DFT results

crystal & case & method & remark & result \\
\hline
amorphous W39Si23N38 with one W atom replaced by V & avg. over sites & RPBE on r2SCAN geometries & not checked against measurements; a learned potential made the glass & substitution energy (against bulk V and bulk W) -1.12 eV \\
Nb substituting for one Si atom at a depth of 2.8 Å in Si/Ti-terminated C54-TiSi2(131) & shortest axis a, longest axis c & BEEF-vdW on rescaled rev-vdW-DF2 geometries & the same calculation in rev-vdW-DF2 missed its lab check on pure metals & substitution energy (Nb taken from solid Nb, Si returned to solid Si) 1.12 eV; segregation energy (from the like site 4.6 Å deep, negative if this site is favored) -0.36 eV \\